DFT results

Formula  Case  Method  Remark  Reaction energy to the adsorbed products, relative to the separated reactants [eV]
bare Ru(0001)  reaction HfCl4 → HfCl3* + Cl* at a full inhibitor layer of butylphosphonic acid (bound by BuPO3H2 → PC4H10O3* + ½ H2; 5.7 per nm²), 1.57 nm² cell  optB88-vdW//r2SCAN+rVV10  not checked against measurements; includes a rearrangement of the surface; the inhibitors move aside, over an unknown barrier; the reference layer relaxed to a lower form  -0.31